Computed values

r2SCAN+rVV10 predicts that the reaction Si-H* + AlMe2Cl → Si-Me* + AlHMeCl (ligand's swap with surface hydrogen) on Si(100)-(2×1):H (one H per dimer atom) (1.18 nm² cell) has a saddle-point distance R(Si···C) of the bond formed in the reaction of 2.42 Å, a saddle-point distance R(Al···H) of the bond formed in the reaction of 1.67 Å, a TS bond length of the scissile Si-H bond of 1.70 Å, a TS bond length of the scissile Al-C bond of 2.04 Å and a lower bound on the imaginary barrier frequency ω‡ of 210 1/cm.